Mg3Cu2In in P4/mmm, No. 123 by LDA -> enthalpy of formation -0.09 eV atom⁻¹
SrYB2O6 in R-3, No. 148 by BLYP -> enthalpy of formation -2.95 eV atom⁻¹
Hf3ZrS5Te3 in P3m1 by LDA (remark: doubtful: it includes the strain energy of another functional's geometry) -> enthalpy of formation -1.36 eV atom⁻¹
TaV3Si2C2 in P3m1 by r²SCAN+SOC -> enthalpy of formation -0.59 eV atom⁻¹
Y2Sc6N in Fm-3m, No. 225 by r²SCAN -> enthalpy of formation -0.33 eV atom⁻¹
In6AsSb5 in P3m1, No. 156 by PBEsol -> enthalpy of formation -0.08 eV atom⁻¹
Mn2SiMoC4 in P3m1, No. 156 by PET-OMat-S (machine-learned potential) -> enthalpy of formation 0.29 eV atom⁻¹
GaAl2P2As in I-4m2, No. 119 by PBEsol+D3(BJ) -> enthalpy of formation -0.40 eV atom⁻¹
ordered GeSe0.25Te0.75 in Cmmm, No. 65 by HSE06 -> enthalpy of formation -0.04 eV atom⁻¹
SrLa2HfO6 in R3, No. 146 by BLYP (remark: doubtful: it includes the strain energy of another functional's geometry) -> enthalpy of formation -3.47 eV atom⁻¹
Mg2NiO3 in Immm, No. 71 by PBEsol -> enthalpy of formation -2.06 eV atom⁻¹
Hf3ZrIn2C2 in P3m1 by SCAN (remark: doubtful: it includes the strain energy of another functional's geometry) -> enthalpy of formation -0.85 eV atom⁻¹
Mg3Sc4Ru in P4/mmm, No. 123 by SOGGA11 -> enthalpy of formation -0.21 eV atom⁻¹
ordered Ba0.5Ca0.5N6 in Pm, No. 6 by r²SCAN (remark: doubtful: two programs disagree under PBEsol) -> enthalpy of formation -0.18 eV atom⁻¹
Pb2Zn4S5Se in R3m, No. 160 by PET-MAD-S 1.6 (machine-learned potential) -> enthalpy of formation -0.77 eV atom⁻¹
ordered ZrAl0.5In0.5 in I4/mmm, No. 139 by LDA -> enthalpy of formation -0.43 eV atom⁻¹
NiPtAl2 in P4/mmm, No. 123 by HSE06 -> enthalpy of formation -0.90 eV atom⁻¹
CuAgCoBr4 in I-4, No. 82 by r²SCAN -> enthalpy of formation -0.61 eV atom⁻¹
Ti4N3 in Cmmm, No. 65 by rMS-RPBEl -> enthalpy of formation -1.48 eV atom⁻¹
Nb4Ir4Ga2BiSb in I-4, No. 82 by r²SCAN+rVV10 -> enthalpy of formation -0.56 eV atom⁻¹
BeZnTeS in Cm by r²SCAN -> enthalpy of formation -0.73 eV atom⁻¹
InGa2N2Sb in Cm by r²SCAN -> enthalpy of formation -0.07 eV atom⁻¹
Hg2ZnSTe2 in Cm, No. 8 by PET-MAD-S 1.6 (machine-learned potential) -> enthalpy of formation -0.36 eV atom⁻¹
Ni3InSn2 in R32, No. 155 by PBEsol -> enthalpy of formation -0.22 eV atom⁻¹
Ba6ZrO8 in Fm-3m by PBEsol -> enthalpy of formation -2.87 eV atom⁻¹
Y4AsP2Se in P2/m, No. 10 by r²SCAN+D3(BJ) (remark: doubtful: it includes the strain energy of another functional's geometry) -> enthalpy of formation -2.02 eV atom⁻¹
CaMg6La in P-6m2 by AM05 (remark: doubtful: it includes the strain energy of another functional's geometry) -> enthalpy of formation -0.05 eV atom⁻¹
CdHg2SnTe4 in I-4, No. 82 by vdW-DF-cx -> enthalpy of formation -0.07 eV atom⁻¹
MgY3GaSi in I4/mmm, No. 139 by PET-OMAD-S (machine-learned potential) -> enthalpy of formation -0.46 eV atom⁻¹
Sb3Al2P3As2 in Imm2, No. 44 by N12 -> enthalpy of formation 0.08 eV atom⁻¹
Na2PtI4Br2 in P-1 by HSE06+D3(BJ) -> enthalpy of formation -1.08 eV atom⁻¹
Sr2AuP in Fm-3m, No. 225 by PBEsol -> enthalpy of formation -0.89 eV atom⁻¹